r²SCAN run on ZrPd2Si2 (I4/mmm) finished: shear elastic modulus = 62 GPa, elastic modulus = 166 GPa
r²SCAN run on NbMoH2 (Pmna), spin polarisation off finished: formation energy = -0.05 eV/atom
r2SCAN+rVV10 run on NaLiBe2As2 (P-3m1) finished: formation energy = -0.54 eV/atom
r²SCAN run on LiErF4 (I41/a) finished: average volume per atom = 11.6 A^3/atom
r²SCAN run on NaBaI3 (Cm) finished: formation energy = -1.78 eV/atom
r2SCAN+D3 run on Ba4Zr4Te3Se9 (Pm) finished: density ρ = 5.71 g/cm³, E_compound − E_competing phases = 8 meV per atom
r²SCAN run on Na2FeO3 (Cc) finished: average volume per atom = 12.1 A^3/atom
GGA-PBE run on VNiGe (Pnma) finished: formation energy = -0.34 eV/atom
r²SCAN run on NaThReH6 (F-43m) finished: calculated E_gap = 2.10 eV
r²SCAN run on La6Pd7Bi6 (Cm), no spin finished: density ρ = 9.31 g/cm³, cohesive energy per atom = 4.49 eV/atom
r²SCAN run on MnRhPtZn (P4mm) finished: bulk modulus B_0 = 185 GPa
r2SCAN+rVV10 run on ScHfZrCl7 (C2) finished: average volume per atom = 24.2 A^3/atom
r²SCAN run on RbSr2ReO6 (P-1) finished: density ρ = 5.90 g/cm³, cohesive energy per atom = 5.34 eV/atom
GGA-PBE run on LiMnNiGe (F-43m) finished: average volume per atom = 12.5 A^3/atom
r²SCAN run on alpha-cristobalite AlPO4 finished: shear elastic modulus = 31 GPa, elastic modulus = 50 GPa [observed: AlPO4 (berlinite, P3121): shear modulus 33 GPa (single crystal, 298 K, isotropic average)]
HSE run on CaSnSiO5 (C2/c) finished: calculated E_gap = 5.33 eV
r2SCAN+D4 run on NHCl4 (Cm) finished: total magnetic moment per atom = 0.00 μ_B/atom
PBEsol+DMFT at 600 K run on TiCo2Ni (P4/mmm), kelvin: 600 finished: relative DMFT spectral weight of the magnetic ions at the poorer gap edge (taken as 0 for no gap or a gap set by a wide band) = 0.0 %
r2SCAN+D4 run on (SBr2Cl)(SO3Cl) (P-1) finished: calculated minimum direct energy gap = 2.81 eV
r2SCAN+rVV10 run on MnBr2 (Cm) finished: density ρ = 4.38 g/cm³, E_compound − E_competing phases = 48 meV per atom, cohesive energy per atom = 3.31 eV/atom [observed: MnBr2 (P-3m1): cohesive energy 3.09 eV per atom (heats of formation); MnBr2 (hexagonal, P-3m1): density 4.39 g/cm³]
r2SCANh run on BaAg2O2 (I4_1/amd) finished: average volume per atom = 18.5 A^3/atom
r2SCAN, averaged at 300 K run on LaPO4 (I41/amd) finished: average hole effective mass = 3.65 m_e
r2SCAN+U run on Cs8Co5O14 (P321) finished: calculated minimum direct energy gap = 1.64 eV
r2SCAN+U run on LiMnMo2O8 (P1) finished: maximum local moment m_max = 3.37 μ_B, saturation magnetization = 0.00 T, energetic preference for ferromagnetism over the lowest-lying alternative ordering = -1 meV per magnetic atom
GGA-PBE run on LaRhIn2 (Cmcm) finished: density ρ = 8.28 g/cm³, E_compound − E_competing phases = -41 meV per atom, cohesive energy per atom = 4.30 eV/atom, DOS at E_F = 0.47 per eV per atom
r²SCAN run on CaB2O4 (P2_1) finished: formation energy = -2.89 eV/atom [observed: CaB2O4 (Pbcn): formation enthalpy -2077 kJ/mol (298 K)]
GGA-PBE run on TiF2 (Fm-3m) finished: bulk modulus B_0 = 107 GPa
r2SCAN+D4 run on Bi2Ge2PoTe4 (R3m) finished: energy per unit area required to peel a layer from the bulk = 20.2 meV/Å^2
r2SCAN+rVV10 run on α-BaCu2Se2 finished: shear elastic modulus = 33 GPa, elastic modulus = 85 GPa
PBE0 run on CO2 (Cmce) finished: calculated E_gap = 9.07 eV
GGA-PBE run on Gd2MoO6 (Ccce) finished: formation energy = -2.90 eV/atom
HSE run on Cs2KInP2 (Ibam) finished: calculated E_gap = 1.66 eV